Q: What does GGA-PBEsol give for GeSe4Sn (space group I-4, tetragonal) (1 + 1 superlattice)?
A: The photon energy at which the absorption coefficient reaches 10 μm⁻¹ is 1.794 eV, the reflectivity at 589 nm is 36.15 %, the refractive index at a wavelength of 589 nm is 3.679, the imaginary part of the refractive index at 589 nm is 1.075, the refractive index at a wavelength of 193 nm is 1.561 and the imaginary part of the refractive index at 193 nm is 2.117.

Task: estimate the WC result for LaYAl2O6 (space group P4/mmm) (1 + 1 superlattice).
Answer: photon energy at which the absorption coefficient reaches 10 μm⁻¹ 4.593 eV, reflectivity at 589 nm 15.10 %, refractive index at a wavelength of 589 nm 2.271, imaginary part of the refractive index at 589 nm 0.000, refractive index at a wavelength of 193 nm 2.719 and imaginary part of the refractive index at 193 nm 1.047

Task: estimate the HSEsol result for Mg2ZnAs2 (magnesium zinc arsenide) (space group P3m1, trigonal).
Answer: photon energy at which the absorption coefficient reaches 10 μm⁻¹ 2.327 eV, reflectivity at 589 nm 35.93 %, refractive index at a wavelength of 589 nm 3.984, imaginary part of the refractive index at 589 nm 0.181, refractive index at a wavelength of 193 nm 1.230 and imaginary part of the refractive index at 193 nm 2.654

Q: What does GGA-PBEsol give for AsB2P (space group P-4m2, tetragonal) (4 + 4 superlattice)?
A: The photon energy at which the absorption coefficient reaches 10 μm⁻¹ is 3.381 eV, the reflectivity at 589 nm is 29.67 %, the refractive index at a wavelength of 589 nm is 3.393, the imaginary part of the refractive index at 589 nm is 0.004, the refractive index at a wavelength of 193 nm is 2.554 and the imaginary part of the refractive index at 193 nm is 3.546.

Task: estimate the SCAN result for BrClH2O2PbSr (space group P3m1, trigonal) (1 + 1 superlattice).
Answer: photon energy at which the absorption coefficient reaches 10 μm⁻¹ 4.407 eV, reflectivity at 589 nm 10.83 %, refractive index at a wavelength of 589 nm 1.981, imaginary part of the refractive index at 589 nm 0.000, refractive index at a wavelength of 193 nm 2.012 and imaginary part of the refractive index at 193 nm 0.983

Task: estimate the M06-2X result for Ag2SSeTl2 (space group P21/m, monoclinic) (2 + 2 superlattice).
Answer: photon energy at which the absorption coefficient reaches 10 μm⁻¹ 3.786 eV, reflectivity at 589 nm 21.81 %, refractive index at a wavelength of 589 nm 2.752, imaginary part of the refractive index at 589 nm 0.000, refractive index at a wavelength of 193 nm 2.648 and imaginary part of the refractive index at 193 nm 1.649